DFT-r2SCAN predicts that Ag<sub>2</sub>AuIn (F-43m) has a states at Fermi level with spin-orbit coupling of 0.26 per eV per atom.
r2SCAN+U shifted to the HSE06 gap gives Tl<sub>2</sub>AgCo<sub>3</sub>F<sub>12</sub> (R-3m) a computed onset above band gap of 0.04 eV, an onset of direct absorption at 10 per μm of 2.73 eV, a direct absorption at 589 nm of 0.00 per μm and an efficiency of an ideal solar cell 0.5 μm thick by direct absorption of 8.4 %.
r2SCAN+U gives Ba<sub>2</sub>MnV<sub>2</sub>O<sub>8</sub>(OH) (P2<sub>1</sub>/m) a field gradient Vzz (Mn) of -3.90 ×10²¹ V/m², a field gradient's asymmetry (Mn) of 0.37, a quadrupole coupling size (Mn) of 31.1 MHz, a highest NQR line (Mn) of 9.10 MHz, a field gradient Vzz (H) of 2.77 ×10²¹ V/m² and a field gradient's asymmetry (H) of 0.05.
DFT-r2SCAN predicts that Cm(OH)<sub>2</sub>Cl (P2<sub>1</sub>/m) has a mean Bader charge (Cm) of 2.19 e, a mean Bader charge (O) of -1.29 e, a mean Bader charge (H) of 0.58 e and a mean Bader charge (Cl) of -0.76 e.